First-principles data

Q: What does HSE06 give for rhombohedral GeTeF6 [R-3]?
A: The calculated smallest direct gap is 2.232 eV.

Task: estimate the r²SCAN0 result for Mg3Sn2S2Te3 [R3m].
Answer: calculated smallest direct gap 1.782 eV